DFT results

Calculations on rhombohedral YPd4CuAl2 (space group R-3m, #166) with DFT (r2SCAN) yield a formation energy from the elements of -0.74 eV/atom.